{"formula": "V_O + F near the interface of a-SiO₂ on a-InGaZnO₄", "case": "0.3 Å from interface 1 on the amorphous SiO₂ side", "xc": "HISS", "remark": "one site in one model; not checked against measurements", "dissociation energy for release of a free F atom, defect charge q = +1 in both initial and final states [eV]": 6.78, "binding energy with respect to atomic F (positive = exothermic binding) at EF = EC of amorphous InGaZnO₄ [eV]": 6.24}
{"formula": "N vacancy with added F near the interface of Al2O3 on GaN(0001)", "case": "distance from interface 1 1.5 Å, within GaN, (0001) Ga-face in contact with Al₂O₃", "xc": "HISS", "remark": "one site in one model; the defect moves or rebonds away from this site; includes a wider rearrangement of the stack; not checked against measurements", "dissociation energy for release of a free F atom, defect charge q = +2 in both initial and final states [eV]": 4.77, "dissociation energy for release of a free F atom, defect charge q = +1 in both initial and final states [eV]": 2.91, "fluorine binding energy referenced to the free atom (Fermi energy at the GaN valence-band maximum, positive if favourable) [eV]": 2.18, "Eb vs. free F atom (EF = Ev + Eg/2 in GaN, > 0 if bound) [eV]": 3.98}
{"formula": "Al_Ga-F complex near the a-Al₂O₃/a-InGaZnO₄ interface", "case": "0.4 Å from interface 1 on the amorphous InGaZnO₄ side", "xc": "r2SCAN", "remark": "one site in one model; includes a wider rearrangement of the stack; not checked against measurements", "dissociation energy for release of a free F atom, defect charge q = 0 in both initial and final states [eV]": 2.28, "binding energy with respect to atomic F (positive = exothermic binding) at EF = EV of amorphous InGaZnO₄ [eV]": 3.28, "binding energy of F relative to a free F atom (positive if bound), Fermi level at midgap of amorphous InGaZnO₄ [eV]": 2.85, "binding energy with respect to atomic F (positive = exothermic binding) at EF = EC of amorphous InGaZnO₄ [eV]": 3.61}
{"formula": "Si dangling bond (backed by three O) with added F near the interface of nitrided SiO2 on Si(001)", "case": "5.9 Å from interface 1 on the amorphous SiO₂ side", "xc": "HISS", "remark": "one site in one model; the site was built around H, so may be tight; a lower structure may be missing; not checked against measurements", "dissociation energy for release of a free F atom, defect charge q = 0 in both initial and final states [eV]": 6.82, "E_bind (isolated F atom reference, EF = E_VBM(Si), > 0 if bound) [eV]": 6.44, "binding energy referenced to a single F atom in vacuum (Fermi level midway between the Si VBM and CBM, positive for exothermic binding) [eV]": 6.82, "F detachment energy to a free atom (electron chemical potential at the Si conduction band bottom, positive if bound) [eV]": 6.82}
{"formula": "F-terminated Si dangling bond (Si2O≡Si-F) near the HfO₂/Si(001) interface", "case": "0.5 Å below the upper HfO₂/Si(001) interface (interface 1), in the Si", "xc": "HSE06", "remark": "one site in one model; the site was built around H, so may be tight; a lower structure may be missing; not checked against measurements", "dissociation energy for release of a free F atom, defect charge q = 0 in both initial and final states [eV]": 6.09, "E_bind (isolated F atom reference, EF = E_VBM(Si), > 0 if bound) [eV]": 5.80, "binding energy referenced to a single F atom in vacuum (Fermi level midway between the Si VBM and CBM, positive for exothermic binding) [eV]": 6.09, "F detachment energy to a free atom (electron chemical potential at the Si conduction band bottom, positive if bound) [eV]": 5.99}
{"formula": "a Si dangling bond (backed by three C) with added F near the interface of SiO2 on the polar faces of 4H-SiC (model 3)", "case": "0.7 Å into the 4H-SiC from interface 1, the Si face, (0001), of 4H-SiC against SiO2", "xc": "HSE06", "remark": "one site in one model; the site was built around H, so may be tight; a lower structure may be missing; not checked against measurements", "dissociation energy for release of a free F atom, defect charge q = 0 in both initial and final states [eV]": 6.47, "F binding energy EB w.r.t. the free atom in the p-type limit (EF at the VBM of 4H-SiC, positive means bound) [eV]": 4.93, "energy released on binding a free F atom with the Fermi level in the middle of the 4H-SiC band gap [eV]": 6.47, "F binding energy relative to the gas-phase atom (positive when bound, electron chemical potential at the 4H-SiC CBM) [eV]": 6.17}
{"formula": "V_O + F near the interface of a-Al₂O₃ on a-InGaZn₄O₇", "case": "0.1 Å from interface 1 on the amorphous Al₂O₃ side", "xc": "HISS", "remark": "one site in one model; a nearby site is lower; a lower state of another sort isn't counted; a lower structure may be missing; not checked against measurements", "binding energy with respect to atomic F (positive = exothermic binding) at EF = EV of amorphous InGaZn₄O₇ [eV]": 3.04, "binding energy of F relative to a free F atom (positive if bound), Fermi level at midgap of amorphous InGaZn₄O₇ [eV]": 4.74}
{"formula": "germanium dangling bond with three germanium neighbors after fluorine addition, close to the interface of Al₂O₃ with Ge(001)", "case": "0.5 Å deep in Ge, interface 2, bottom Ge(001)/Al₂O₃ interface", "xc": "HISS", "remark": "one site in one model; the site was built around H, so may be tight; a lower structure may be missing; the defect moves or rebonds away from this site; not checked against measurements", "dissociation energy for release of a free F atom, defect charge q = 0 in both initial and final states [eV]": 4.22, "E_bind (isolated F atom reference, EF = E_VBM(Ge), > 0 if bound) [eV]": 4.22, "binding energy referenced to a single F atom in vacuum (Fermi level midway between the Ge VBM and CBM, positive for exothermic binding) [eV]": 4.12, "F detachment energy to a free atom (electron chemical potential at the Ge conduction band bottom, positive if bound) [eV]": 3.65}
{"formula": "an O vacancy with added F near the interface of amorphous HfO2 on amorphous SiO2", "case": "0.3 Å into the amorphous HfO2 from interface 1", "xc": "r2SCAN", "remark": "one site in one model; not checked against measurements", "dissociation energy for release of a free F atom, defect charge q = 0 in both initial and final states [eV]": 4.72, "binding energy with respect to atomic F (positive = exothermic binding) at EF = EC of amorphous HfO₂ [eV]": 7.43}
{"formula": "silicon dangling bond with three silicon neighbors after fluorine addition, close to the interface of Si₂N₂O with Si(001)", "case": "depth in Si = 1.0 Å, relative to interface 2", "xc": "HSE06", "remark": "one site in one model; the site was built around H, so may be tight; a lower structure may be missing; not checked against measurements", "dissociation energy for release of a free F atom, defect charge q = 0 in both initial and final states [eV]": 5.33, "E_bind (isolated F atom reference, EF = E_VBM(Si), > 0 if bound) [eV]": 5.33, "binding energy referenced to a single F atom in vacuum (Fermi level midway between the Si VBM and CBM, positive for exothermic binding) [eV]": 5.33, "F detachment energy to a free atom (electron chemical potential at the Si conduction band bottom, positive if bound) [eV]": 5.14}
{"formula": "V_O + F near the interface of a-HfO₂ on a-InGa₃Zn₂O₈", "case": "0.7 Å from interface 1 on the amorphous InGa₃Zn₂O₈ side", "xc": "r2SCAN", "remark": "one site in one model; includes a wider rearrangement of the stack; not checked against measurements", "dissociation energy for release of a free F atom, defect charge q = +1 in both initial and final states [eV]": 5.62}
{"formula": "As dangling bond (backed by one As, one Ga and one In) with added F near the interface of Al2O3 on As-terminated In0.5Ga0.5As(001)", "case": "0.9 Å beneath the top (001) surface of In₀.₅Ga₀.₅As, As-terminated, in contact with Al₂O₃, interface 1", "xc": "HISS", "remark": "one site in one model; the carrier is trapped on other atoms nearby; the site was built around H, so may be tight; a lower structure may be missing; the passivant doesn't stay bonded at the defect; the defect moves or rebonds away from this site; not checked against measurements", "dissociation energy for release of a free F atom, defect charge q = 0 in both initial and final states [eV]": 4.88, "fluorine binding energy referenced to the free atom (Fermi energy at the In₀.₅Ga₀.₅As valence-band maximum, positive if favourable) [eV]": 4.91}
{"formula": "F-terminated Si dangling bond (Si2O≡Si-F) near the Al₂O₃/Si(001) interface", "case": "0.6 Å deep in Si, interface 2, bottom Si(001)/Al₂O₃ interface", "xc": "r2SCAN", "remark": "one site in one model; the site was built around H, so may be tight; a lower structure may be missing; not checked against measurements", "dissociation energy for release of a free F atom, defect charge q = 0 in both initial and final states [eV]": 6.17, "E_bind (isolated F atom reference, EF = E_VBM(Si), > 0 if bound) [eV]": 6.17, "binding energy referenced to a single F atom in vacuum (Fermi level midway between the Si VBM and CBM, positive for exothermic binding) [eV]": 6.08, "F detachment energy to a free atom (electron chemical potential at the Si conduction band bottom, positive if bound) [eV]": 5.70}
{"formula": "N dangling bond (back-bonded to two Si atoms) with added F near the Si₄O₅N₂/Si(001) interface", "case": "4.5 Å from interface 2 on the amorphous Si₄O₅N₂ side", "xc": "HISS", "remark": "one site in one model; the site was built around H, so may be tight; a lower structure may be missing; not checked against measurements", "dissociation energy for release of a free F atom, defect charge q = 0 in both initial and final states [eV]": 2.76, "E_bind (isolated F atom reference, EF = E_VBM(Si), > 0 if bound) [eV]": 2.71, "binding energy referenced to a single F atom in vacuum (Fermi level midway between the Si VBM and CBM, positive for exothermic binding) [eV]": 2.01, "F detachment energy to a free atom (electron chemical potential at the Si conduction band bottom, positive if bound) [eV]": 1.30}
{"formula": "an N vacancy with added F near the interface of SiO2 on the polar faces of GaN", "case": "1.3 Å into the GaN from interface 1, the Ga face, (0001), of GaN against SiO2", "xc": "r2SCAN", "remark": "one site in one model; the defect moves or rebonds away from this site; its depth differs with its charge; not checked against measurements", "dissociation energy for release of a free F atom, defect charge q = +1 in both initial and final states [eV]": 4.10}
{"formula": "SiO2 on Si0.75Ge0.25(110) strained to Si", "case": "Si dangling bond (backed by three Si, a centre of the Pb family) with added F near the interface, 1.0 Å into the Si0.75Ge0.25 from interface 1", "xc": "r2SCAN", "remark": "one site in one model; the site was built around H, so may be tight; a lower structure may be missing; not checked against measurements", "dissociation energy for release of a free F atom, defect charge q = 0 in both initial and final states [eV]": 5.75, "fluorine binding energy referenced to the free atom (Fermi energy at the Si₀.₇₅Ge₀.₂₅ valence-band maximum, positive if favourable) [eV]": 5.75, "Eb vs. free F atom (EF = Ev + Eg/2 in Si₀.₇₅Ge₀.₂₅, > 0 if bound) [eV]": 5.75, "F binding energy relative to the gas-phase atom (positive when bound, electron chemical potential at the Si₀.₇₅Ge₀.₂₅ CBM) [eV]": 5.61}
{"formula": "V_O + F near the interface of a-HfO₂ on a-In₃GaZn₂O₈", "case": "0.0 Å from interface 2 on the amorphous HfO₂ side", "xc": "HSE06", "remark": "one site in one model; includes a wider rearrangement of the stack; a lower structure may be missing; not checked against measurements", "binding energy with respect to atomic F (positive = exothermic binding) at EF = EV of amorphous In₃GaZn₂O₈ [eV]": 2.67, "binding energy of F relative to a free F atom (positive if bound), Fermi level at midgap of amorphous In₃GaZn₂O₈ [eV]": 3.81, "binding energy with respect to atomic F (positive = exothermic binding) at EF = EC of amorphous In₃GaZn₂O₈ [eV]": 4.94}
{"formula": "O vacancy with added F near the interface of amorphous Al2O3 on β-Ga2O3(-201)", "case": "1.1 Å from interface 1 on the amorphous Al₂O₃ side", "xc": "HSE06", "remark": "one site in one model; a lower structure may be missing; not checked against measurements", "binding energy (positive if bound) relative to a free F atom (Fermi level at the VBM of β-Ga2O3) [eV]": 3.35, "binding energy (positive if bound) relative to a free F atom (Fermi level at mid-gap of β-Ga2O3) [eV]": 5.45}
{"formula": "Se vacancy with added F near the interface of amorphous HfO2 on monolayer WSe2", "case": "1.6 Å inside the WSe₂ monolayer, measured from interface 1", "xc": "r2SCAN+rVV10", "remark": "one site in one model; not checked against measurements", "dissociation energy for release of a free F atom, defect charge q = 0 in both initial and final states [eV]": 4.36, "binding energy (positive if bound) relative to a free F atom (Fermi level at the VBM of monolayer WSe2) [eV]": 5.08}
{"formula": "N dangling bond (back-bonded to two Si atoms) with added F near the Si₃N₄/Si(001) interface", "case": "0.6 Å from interface 2 on the amorphous Si₃N₄ side", "xc": "HSE06", "remark": "one site in one model; the site was built around H, so may be tight; a lower structure may be missing; not checked against measurements", "E_bind (isolated F atom reference, EF = E_VBM(Si), > 0 if bound) [eV]": 0.86, "binding energy referenced to a single F atom in vacuum (Fermi level midway between the Si VBM and CBM, positive for exothermic binding) [eV]": 0.30, "F detachment energy to a free atom (electron chemical potential at the Si conduction band bottom, positive if bound) [eV]": -0.27}
{"formula": "V_O + F near the interface of a-HfO₂ on a-InGaZnO₄", "case": "0.8 Å from interface 1 on the amorphous InGaZnO₄ side", "xc": "HISS", "remark": "one site in one model; includes a wider rearrangement of the stack; not checked against measurements", "dissociation energy for release of a free F atom, defect charge q = +1 in both initial and final states [eV]": 6.06}
{"formula": "V_O + F near the interface of a-HfO₂ on a-InGaZn₄O₇", "case": "0.9 Å from interface 2 on the amorphous InGaZn₄O₇ side", "xc": "r2SCAN", "remark": "one site in one model; not checked against measurements", "dissociation energy for release of a free F atom, defect charge q = +1 in both initial and final states [eV]": 5.93, "binding energy of F relative to a free F atom (positive if bound), Fermi level at midgap of amorphous InGaZn₄O₇ [eV]": 5.93, "binding energy with respect to atomic F (positive = exothermic binding) at EF = EC of amorphous InGaZn₄O₇ [eV]": 5.49}
{"formula": "O vacancy with added F near the interface of amorphous HfO2 on monolayer MoS2", "case": "1.1 Å from interface 1 on the amorphous HfO₂ side", "xc": "HSE06+D3(BJ)", "remark": "one site in one model; the defect moves or rebonds away from this site; a lower structure may be missing; not checked against measurements", "binding energy (positive if bound) relative to a free F atom (Fermi level at the VBM of monolayer MoS2) [eV]": 3.21, "binding energy (positive if bound) relative to a free F atom (Fermi level at mid-gap of monolayer MoS2) [eV]": 4.27, "binding energy (positive if bound) relative to a free F atom (Fermi level at the CBM of monolayer MoS2) [eV]": 5.33}
{"formula": "O vacancy with added F near the interface of orthorhombic Hf0.5Zr0.5O2(100) on amorphous SiO2", "case": "at a depth of 0.3 Å in orthorhombic Hf₀.₅Zr₀.₅O₂, measured from interface 1", "xc": "r2SCAN", "remark": "one site in one model; not checked against measurements", "dissociation energy for release of a free F atom, defect charge q = +1 in both initial and final states [eV]": 7.05, "dissociation energy for release of a free F atom, defect charge q = 0 in both initial and final states [eV]": 4.14, "binding energy (positive if bound) relative to a free F atom (Fermi level at the VBM of orthorhombic Hf0.5Zr0.5O2) [eV]": 3.28, "binding energy (positive if bound) relative to a free F atom (Fermi level at mid-gap of orthorhombic Hf0.5Zr0.5O2) [eV]": 5.50, "binding energy (positive if bound) relative to a free F atom (Fermi level at the CBM of orthorhombic Hf0.5Zr0.5O2) [eV]": 4.45}
{"formula": "Si dangling bond (backed by two Si and one O) with added F near the interface of La-doped HfO2/SiO2 on Si(001)", "case": "0.5 Å below the upper SiO₂/Si(001) interface (interface 1), in the Si", "xc": "r2SCAN", "remark": "one site in one model; the site was built around H, so may be tight; a lower structure may be missing; not checked against measurements", "dissociation energy for release of a free F atom, defect charge q = 0 in both initial and final states [eV]": 6.30, "E_bind (isolated F atom reference, EF = E_VBM(Si), > 0 if bound) [eV]": 6.30, "binding energy referenced to a single F atom in vacuum (Fermi level midway between the Si VBM and CBM, positive for exothermic binding) [eV]": 6.30, "F detachment energy to a free atom (electron chemical potential at the Si conduction band bottom, positive if bound) [eV]": 6.30}
{"formula": "Si dangling bond (backed by two Ge and one O) with added F near the interface of HfO2/SiO2 on Si0.75Ge0.25(001) strained to Si", "case": "d = 0.4 Å from interface 4 into Si₀.₇₅Ge₀.₂₅, lower Si₀.₇₅Ge₀.₂₅(001)/SiO₂ interface", "xc": "HSE06", "remark": "one site in one model; the site was built around H, so may be tight; a lower structure may be missing; not checked against measurements", "dissociation energy for release of a free F atom, defect charge q = 0 in both initial and final states [eV]": 6.23, "fluorine binding energy referenced to the free atom (Fermi energy at the Si₀.₇₅Ge₀.₂₅ valence-band maximum, positive if favourable) [eV]": 6.23, "Eb vs. free F atom (EF = Ev + Eg/2 in Si₀.₇₅Ge₀.₂₅, > 0 if bound) [eV]": 6.23, "F binding energy relative to the gas-phase atom (positive when bound, electron chemical potential at the Si₀.₇₅Ge₀.₂₅ CBM) [eV]": 6.01}
{"formula": "a Si dangling bond (backed by three C) with added F near the interface of Al2O3 on 4H-SiC(0001)", "case": "0.9 Å into the 4H-SiC from interface 1, the Si face, (0001), of 4H-SiC against Al2O3", "xc": "r2SCAN", "remark": "one site in one model; the site was built around H, so may be tight; a lower structure may be missing; not checked against measurements", "dissociation energy for release of a free F atom, defect charge q = 0 in both initial and final states [eV]": 6.74, "F binding energy EB w.r.t. the free atom in the p-type limit (EF at the VBM of 4H-SiC, positive means bound) [eV]": 5.61, "energy released on binding a free F atom with the Fermi level in the middle of the 4H-SiC band gap [eV]": 6.74, "F binding energy relative to the gas-phase atom (positive when bound, electron chemical potential at the 4H-SiC CBM) [eV]": 6.27}
{"formula": "V_O + F near the interface of a-Al₂O₃ on a-SiO₂", "case": "1.2 Å from interface 1 on the amorphous Al₂O₃ side", "xc": "r2SCAN", "remark": "one site in one model; not checked against measurements", "dissociation energy for release of a free F atom, defect charge q = +1 in both initial and final states [eV]": 7.32, "binding energy with respect to atomic F (positive = exothermic binding) at EF = EC of amorphous Al₂O₃ [eV]": 5.58}
{"formula": "V_O + F near the interface of a-Al₂O₃ on bixbyite In₂O₃(001)", "case": "1.9 Å from interface 1 on the amorphous Al₂O₃ side", "xc": "HSE06", "remark": "one site in one model; includes a wider rearrangement of the stack; a lower structure may be missing; not checked against measurements", "binding energy relative to an isolated F atom (positive when bound) with the Fermi level at the valence band maximum of bixbyite In₂O₃ [eV]": 1.97, "energy cost of removing the bound F as a free atom with EF at mid-gap of bixbyite-phase In₂O₃ [eV]": 3.27, "BE w.r.t. free F atom (positive = bound, EF at bixbyite In₂O₃ CB edge) [eV]": 4.57}